DFT results

crystal, symmetry, method, result, experiment
AuPtMgLiSb2, Pmm2, r2SCAN+rVV10, theoretical density 8.90 g/cm^3; E_hull (compound itself excluded from the hull) 19 meV atom⁻¹; cohesive energy of the solid 3.76 eV atom⁻¹; electronic density of states at the Fermi level N(EF) 0.34 per eV per atom, -
ThMo2O6, Pnma, r2SCAN+U, theoretical density 7.44 g/cm^3; E_hull (compound itself excluded from the hull) 84 meV atom⁻¹, -
Lu2Pb4O7, P21, r2SCAN meta-GGA, theoretical density 8.81 g/cm^3; E_hull (compound itself excluded from the hull) 47 meV atom⁻¹; cohesive energy of the solid 5.27 eV atom⁻¹, -
TlBiSb, P-6m2, r2SCAN+rVV10, theoretical density 9.88 g/cm^3; E_hull (compound itself excluded from the hull) 65 meV atom⁻¹; cohesive energy of the solid 2.50 eV atom⁻¹; electronic density of states at the Fermi level N(EF) 0.45 per eV per atom, -
PdS2, R-3m, r2SCAN+rVV10, theoretical density 4.83 g/cm^3; E_hull (compound itself excluded from the hull) 107 meV atom⁻¹; cohesive energy of the solid 3.77 eV atom⁻¹, "PdS2 (orthorhombic, Pbca): density = 4.71 g/cm³"
Al4AgCs3O8, P-1, GGA-PBEsol, theoretical density 4.14 g/cm^3; E_hull (compound itself excluded from the hull) 86 meV atom⁻¹, -
Ca3SrSb4, P-62m, r2SCAN meta-GGA, theoretical density 4.25 g/cm^3; E_hull (compound itself excluded from the hull) 2 meV atom⁻¹; cohesive energy of the solid 3.38 eV atom⁻¹; electronic density of states at the Fermi level N(EF) 0.14 per eV per atom, -
CdCu2P8, P1, r2SCAN+rVV10, theoretical density 4.02 g/cm^3; E_hull (compound itself excluded from the hull) 24 meV atom⁻¹; cohesive energy of the solid 3.59 eV atom⁻¹, -
MoGaO2, P2/c, r2SCAN meta-GGA, theoretical density 7.13 g/cm^3; E_hull (compound itself excluded from the hull) 270 meV atom⁻¹; cohesive energy of the solid 4.98 eV atom⁻¹; electronic density of states at the Fermi level N(EF) 0.19 per eV per atom, -
RhYSi2, Cmcm, r2SCAN+rVV10, theoretical density 5.87 g/cm^3; E_hull (compound itself excluded from the hull) 32 meV atom⁻¹; cohesive energy of the solid 5.94 eV atom⁻¹; electronic density of states at the Fermi level N(EF) 0.41 per eV per atom, -
CsLiSiTe3, C2221, r2SCAN+rVV10, theoretical density 4.32 g/cm^3; cohesive energy of the solid 3.20 eV atom⁻¹, -
TaCoO4, I41md, r2SCAN+U, theoretical density 7.70 g/cm^3, -
Cu2Si2As3P, C2, r2SCAN meta-GGA, theoretical density 4.65 g/cm^3; E_hull (compound itself excluded from the hull) 51 meV atom⁻¹; cohesive energy of the solid 3.72 eV atom⁻¹; electronic density of states at the Fermi level N(EF) 0.51 per eV per atom, -
BePt4Ir4Si3, P-43m, r2SCAN meta-GGA, theoretical density 15.57 g/cm^3; E_hull (compound itself excluded from the hull) 76 meV atom⁻¹; cohesive energy of the solid 6.36 eV atom⁻¹; electronic density of states at the Fermi level N(EF) 0.44 per eV per atom, -
CaRhIr, P4122, r2SCAN meta-GGA, theoretical density 10.48 g/cm^3; E_hull (compound itself excluded from the hull) 6 meV atom⁻¹; cohesive energy of the solid 5.37 eV atom⁻¹; electronic density of states at the Fermi level N(EF) 0.63 per eV per atom, -
Rh2GaFeO6, R3, r2SCAN+U, theoretical density 6.88 g/cm^3, -